According to DFT-PBEsol, a neutral vanadium-on-tantalum antisite defect (site 1 of 2) in trigonal Ta2NbV2N5 in No. 156 (calculated in a cell of 40 atoms) has a density of states within about 0.4 eV of the Fermi level of 0.178 states/eV per atom.